{"formula": "monoclinic ZrO₂", "case": "chromium replacing zirconium, charge -1, spin 3/2, about C1 symmetry, nucleus: O with 1 Cr at 2.05 Å and 2 Zr at 2.06 to 2.14 Å, 2.05 Å from the atom with the most spin", "xc": "PBEsol on HSE06 geometries", "isotropic hyperfine interaction with the oxygen-17 nucleus [MHz]": 3.39, "anisotropic ¹⁷O hyperfine coupling constant b (A∥ = a + 2b) [MHz]": 1.39, "¹⁷O quadrupole coupling constant [MHz]": -2.67, "spin-up minus spin-down electron count in the atom's Voronoi cell [electrons]": 0.016}
{"formula": "HfZrO₄", "sg": "Pc", "case": "complex formed by fluorine replacing oxygen and gallium replacing hafnium, polar orthorhombic phase, Hf and Zr in alternate (001) planes, charge -1, spin 1/2, on the O site with 2 Hf and 1 Zr at a mean 2.11 Å, about C1 symmetry, nucleus: Hf with 7 O at 2.04 to 2.26 Å, 3.5 Å from the atom with the most spin", "xc": "PBEsol on HSE06 geometries", "remark": "this charge is never the stable one", "spin-up minus spin-down electron count in the atom's Voronoi cell [electrons]": 0.007}
{"formula": "a-Hf₀.₅Zr₀.₅O₂ on a-SiO₂", "case": "O vacancy (charge +2; 2.7 Å into the amorphous Hf0.5Zr0.5O2 from the interface; nearest its centre are O at 1.5 Å, O at 1.7 Å and Zr at 1.8 Å) in a stack", "xc": "PBEsol on HSE06 geometries", "remark": "atoms' shifts narrowly missed their lab check; one small model of the interface; includes a wider rearrangement of the stack; atoms move off their sites", "initial-state ΔBE(O 1s) due to the defect (single atom, lower ΔBE of 2 site types 3.3 Å from defect center) [eV]": 0.14, "defect-induced initial-state O 1s binding-energy shift for one atom 3.3 Å from the defect center (higher-valued of 2 site types at that distance) [eV]": 0.28, "defect-induced initial-state Zr 3d CLS of a single atom at 3.4 Å from the centre of the defect [eV]": 0.51, "defect-induced initial-state Hf 4f CLS of a single atom at 3.5 Å from the centre of the defect [eV]": 0.37, "defect-induced initial-state O 1s CLS of a single atom at 3.5 Å from the centre of the defect [eV]": 1.24}
{"formula": "Ni2Si", "sg": "Pnma", "case": "Br migration by the interstitial mechanism, at rest Br takes a site of Si and pushes that atom out, at the highest saddle for diffusion along [010], Br next to 7 Ni and 2 Si, host Ni/Si displaced off the lattice sites", "xc": "r²SCAN", "Br Bader charge [e]": -0.60, "bromine atomic volume V from Bader partitioning [Å³]": 15.5}
{"formula": "tetragonal (P42/nmc) Hf0.5Zr0.5O2 with Y on 9.38% of the cation sites and V on 9.38% of the cation sites", "case": "stress-free, one quasi-random Hf13Zr13Y3V3O64 cell", "xc": "r2SCAN+rVV10", "average volume per cation [Å³]": 33.64}
{"formula": "GaAs", "sg": "F4̄3m", "case": "P substituting for As at the As core of a 90° Shockley partial, Burgers vector 1/6⟨112⟩, line along ⟨110⟩, glide plane (111), core structure: glide set, with the double-period reconstruction, one defect per 16.0 Å of line", "xc": "r²SCAN", "remark": "this method missed its lab check in Si", "Eb to the dislocation (Eb > 0 attractive), EF − E_VBM = 0.2 eV [eV]": 0.15, "Eb to the dislocation (Eb > 0 attractive), EF − E_VBM = 0.82 eV [eV]": 0.61}
{"formula": "bare α-quartz SiO₂(0001), closed by siloxane bridges", "case": "one impact of a neutral 25 eV Ar atom, incident along the normal, aimed at a point 0.1 Å from the highest Si atom, on a line that passes 1.57 Å from O at the top and 1.51 Å from O 0.1 Å below the top, slab at 0 K, depths below the host's highest atom, negative above it", "xc": "r2SCAN molecular dynamics", "remark": "one trajectory, not a mean", "substrate kinetic energy Ek at 1.2 fs [eV]": 0.00, "substrate kinetic energy Ek at 7.1 fs [eV]": 0.00, "substrate kinetic energy Ek at 13.1 fs [eV]": 0.02, "substrate kinetic energy Ek at 19.5 fs [eV]": 0.70, "substrate kinetic energy Ek at 24.4 fs [eV]": 4.07, "substrate kinetic energy Ek at 38.5 fs [eV]": 13.18}
{"formula": "amorphous-phase GeSe", "case": "reaction Ge-Ge + NH3 → Ge-NH2 + H-Ge of one molecule with one Ge-Ge bond, at one 2.5 Å bond picked for a low transition state, with the attacked Ge bonded to 4 Ge, and the leaving Ge to 3 Se and 1 Ge at angles of 92°, 93° and 148° to the bond", "xc": "PBE0-D3(BJ) on r2SCAN+rVV10 geometries", "remark": "a learned potential made the glass", "computed Γ-point band gap of the cell before the molecule is introduced [eV]": 1.97, "computed Γ-point band gap of the supercell in the pre-reaction complex [eV]": 1.92, "computed zone-center band gap of the reacted supercell [eV]": 2.05}